Simulation summary

Compound & Case & Method & Hirshfeld spin population on the pyrrolidino ligand \\
\hline
gaseous ZrCl3(NC4H8)⁻ & doublet, anion of: trichloro(pyrrolidino)zirconium & ωB97X-D3(BJ) & 0.06 \\